First-principles data

formula	symmetry	functional	result
Heusler ScCu₂Ga	Fm3̄m, No. 225	DFT-r2SCAN	density 6.95 g/cm³; signed distance to the hull of all other phases (positive above) 21 meV atom⁻¹; DOS at the Fermi level 0.32 per eV per atom
KMnH₃	P6₃/mmc, No. 194	DFT-r2SCAN	density 2.23 g/cm³; signed distance to the hull of all other phases (positive above) 32 meV atom⁻¹; cohesive energy per atom 2.38 eV per atom; DOS at the Fermi level 0.31 per eV per atom
Rb₂NaLuCl₆	I4/m, No. 87	DFT-PBE	density 3.19 g/cm³; signed distance to the hull of all other phases (positive above) -11 meV atom⁻¹; cohesive energy per atom 3.67 eV per atom
CaGdRu₂O₆	Pmn2₁, No. 31	DFT-r2SCAN	density 7.14 g/cm³; signed distance to the hull of all other phases (positive above) 27 meV atom⁻¹; cohesive energy per atom 5.81 eV per atom; DOS at the Fermi level 0.34 per eV per atom